## AlCuAg (I4mm)
PBE results
volume: 14.8 Å³/atom